{"formula": "In₃CuAu₂Y₂Ca", "sg": "Cm, No. 8", "case": "substitutional Pt impurity at the Au site, 1-in-6 replacement", "xc": "DFT-PBEsol", "substitution energy [eV]": -0.54}
{"formula": "Pd₂AsTe", "sg": "P6̄m2, No. 187", "case": "(112̄0) surface, thickness t = 6.0 Å", "xc": "WC", "work function [eV]": 4.82}
{"formula": "V₅Te₄", "sg": "I4/m, No. 87", "xc": "DFT-PBEsol", "volume [Å³/atom]": 19.6}
{"formula": "Pd₃S", "sg": "Cmcm, No. 63", "case": "substitutional Sb impurity at the Pd site (10-fold site), 2.08% Sb-doped", "xc": "DFT-r2SCAN", "lattice constant a [Å]": 7.359, "lattice constant b [Å]": 5.371, "lattice constant c [Å]": 6.452, "mean distance from the doped site to its 2 nearest neighbours [Å]": 2.729, "change in volume per atom [%]": 0.992}
{"formula": "Sc2RuIr", "case": "(110) film, about 9 Å thick, with Co for the outermost Ir", "xc": "DFT-PBEsol", "mean distance to the nearest neighbour [Å]": 2.624, "height between the outermost atoms [Å]": 6.675, "distance from a replaced site to the nearest atom of the rest of the film [Å]": 2.528}
{"formula": "AgCo₂Sc₅", "sg": "Fmmm, No. 69", "case": "neutral Ag vacancy, 32-atom supercell", "xc": "DFT-HSE06", "density of states within about 0.4 eV of the Fermi level [states/eV per atom]": 0.729}
{"formula": "RuGa2", "sg": "Fddd", "xc": "DFT-PBEsol", "remark": "doubtful: the gap is so narrow that the bands may be crossed or inverted", "calculated band gap [eV]": 0.14, "expt.": "band gap = 0.42 eV (thermal gap)"}
{"formula": "Sr2SnI6", "sg": "R-3m", "case": "In substituting for Sn, 1 in 4", "xc": "r2SCAN+D3(BJ)", "substitution energy [eV]": 0.25}